Task: estimate the r2SCAN+rVV10 result for non-crystalline SiO2-GeO2-Al2O3 (molar ratio 75.3:17.2:7.5) (remark: a learned potential made the glass).
Answer: mass density ρm 2.549 g/cm^3, modulus of elasticity 63.560 GPa, cation coordination number (mean) 4.005, bond length averaged over all bonds 1.657 Å and formation energy per atom -2.760 eV atom⁻¹

Task: estimate the DFT-r2SCAN result for non-crystalline Ti42N36Zr22 (remark: a learned potential made the glass).
Answer: dens. 5.42 g/cm^3